Computed values

Fe5CoPt2 (space group I4/mmm), neutral Co vacancy, 32-atom cell, from the pure elements / r²SCAN (remark: doubtful: it includes the strain energy of another functional's geometry) / formation energy E_f 1.42 eV
KLaSiSe4 (space group P21), neutral potassium-site vacancy (V_K), supercell size: 28 atoms, reference: pure elements / SevenNet-l3i5 (machine-learned potential) / formation energy E_f 2.59 eV
Ta5Nb6Pd (space group Immm), neutral Ta vacancy (site 2 of 3), 24-atom cell, from the pure elements / SG4 (remark: doubtful: it includes the strain energy of another functional's geometry) / formation energy E_f 2.81 eV
Au3SnSb2 (space group I4/mmm), neutral gold-site vacancy (V_Au) (next to 2 Sb and 4 Sn), supercell size: 30 atoms, reference: pure elements / HSE (remark: doubtful: it includes the strain energy of another functional's geometry) / formation energy E_f 1.19 eV
PtPdNi2 (space group Cm), neutral Pd vacancy, 36-atom cell, from the pure elements / GGA-PBEsol (remark: doubtful: it relaxed to a cell whose proportions differ from the given one's by over 8%) / formation energy E_f 1.64 eV
Ca2ScPt4Si3 (space group C222), neutral calcium-site vacancy (V_Ca), supercell size: 30 atoms, reference: pure elements / GGA-PBEsol / formation energy E_f 3.31 eV
Zr6CoSe2 (space group P31m), neutral selenium interstitial (Se_i), supercell size: 27 atoms, reference: pure elements / HSE (remark: doubtful: it includes the strain energy of another functional's geometry) / formation energy E_f 2.32 eV
Ag3BiTe4 (space group C2/m), neutral silver on the tellurium site (Ag_Te) (next to 5 Ag and 1 Bi), supercell size: 24 atoms, reference: pure elements / r2SCAN+SOC (remark: doubtful: it includes the strain energy of another functional's geometry) / formation energy E_f 1.04 eV
Ba2Au4Zn3Ga (space group P-4m2), neutral zinc-site vacancy (V_Zn) (4-fold site), supercell size: 30 atoms, reference: pure elements / mBEEF (remark: doubtful: it includes the strain energy of another functional's geometry) / formation energy E_f 0.58 eV
TiCl3 (space group C2/c), neutral Cl vacancy (site 1 of 3), 32-atom cell, Ti-rich / r2SCAN+D3(BJ)-ATM / formation energy E_f 0.63 eV
ThAsS (space group P4/nmm), neutral interstitial carbon (C_i), supercell size: 24 atoms, reference: pure elements / PET-MAD-S 1.6 (machine-learned potential) / formation energy E_f 3.42 eV
Lu5Si3 (space group P63/mcm), neutral lutetium-site vacancy (V_Lu) (8-fold site), supercell size: 32 atoms, chemical potential limit: Lu-rich / r2SCAN+D3(BJ)+SOC (remark: doubtful: it includes the strain energy of another functional's geometry) / formation energy E_f 2.59 eV
MgZn2O3 (space group P-3m1), neutral magnesium-site vacancy (V_Mg), supercell size: 48 atoms, reference: pure elements / SevenNet-0 (machine-learned potential) / formation energy E_f 6.52 eV
disodium hexafluorozirconate (Na2ZrF6) (space group P-31m), neutral zirconium on the sodium site (Zr_Na), supercell size: 27 atoms, reference: pure elements / HSE (remark: doubtful: it includes the strain energy of another functional's geometry) / formation energy E_f 5.07 eV
TiPd2Zn3 (space group P4mm), neutral zinc on the palladium site (Zn_Pd) (next to 4 Pd, 4 Ti and 6 Zn), supercell size: 24 atoms, reference: pure elements / HSE (remark: doubtful: it includes the strain energy of another functional's geometry) / formation energy E_f 1.37 eV
Ti5Rh3 (space group P63/mcm), neutral Ti vacancy (8-fold site), 32-atom cell, Ti-rich / DFT-LDA (remark: doubtful: it includes the strain energy of another functional's geometry) / formation energy E_f 1.86 eV
HgFeC4N4S4 (space group I-4), neutral carbon on the nitrogen site (C_N), supercell size: 28 atoms, reference: pure elements / GGA-PBEsol / formation energy E_f 2.66 eV
ordered In0.25Ga0.75P0.5Sb0.5 (space group P-4m2), neutral phosphorus on the indium site (P_In), supercell size: 32 atoms, reference: pure elements / PET-OMAD-S (machine-learned potential) / formation energy E_f 1.88 eV
ScNb2Si2 (space group P4/mbm), neutral niobium on the scandium site (Nb_Sc), supercell size: 30 atoms, reference: pure elements / GGA-PBEsol / formation energy E_f 0.24 eV
AgSn2GeAs4 (space group I-42m), neutral Ag vacancy, 32-atom cell, from the pure elements / HSE (remark: doubtful: it includes the strain energy of another functional's geometry) / formation energy E_f -0.11 eV
Sr2LaNbN4 (space group Pmn21), neutral niobium-site vacancy (V_Nb), supercell size: 32 atoms, reference: pure elements / mBEEF (remark: doubtful: it includes the strain energy of another functional's geometry) / formation energy E_f 12.73 eV
Hf3ZrC3N (space group Cm), neutral carbon-site vacancy (V_C) (site 3 of 6), supercell size: 48 atoms, reference: pure elements / PET-MAD-S 1.6 (machine-learned potential) / formation energy E_f 2.11 eV
NaBa3IrO6 (space group R-3c), neutral sodium-site vacancy (V_Na), supercell size: 44 atoms, reference: pure elements / r²SCAN / formation energy E_f 2.59 eV
ZrRuCoGa (space group F-43m), neutral zirconium on the gallium site (Zr_Ga), supercell size: 32 atoms, reference: pure elements / HSE (remark: doubtful: it includes the strain energy of another functional's geometry) / formation energy E_f 1.29 eV